Calculated properties

At the DFT-LDA level, CsGaSeTe in Pmm2, orthorhombic (lattice fixed to that of CsScSeTe) shows a density of states within about 0.2 eV of the Fermi level of 0.290 states/eV per atom and a mean Fermi velocity of 2.519 10⁵ m/s.